Calculations on ilmenite-type TiSnO3 (space group R-3) with HSE06 hybrid DFT yield a m*_DOS,h (HSE06) of 0.48 m0, a Nv*K* for holes (HSE06) of 1.0, a hole mass mh along the lowest-mass direction with the HSE06 hybrid functional of 0.49 m0, a mh* in the heaviest direction (HSE06) of 0.51 m0, a min[E_VB1(k) − E_VB2(k)] for the top two valence bands near the VBM (HSE06) of 2.65 eV and an assured hole Fermi surface complexity factor (HSE06) of 1.0.

Calculations on Ga2In2ZnHg3Cs4Te12 (space group C2/c, No. 15) (temperature: 300) with r2SCAN meta-GGA yield a lattice thermal conductivity κL in the c direction at 300 K from the phonon BTE with the r2SCAN functional of 0.16 W/m-K.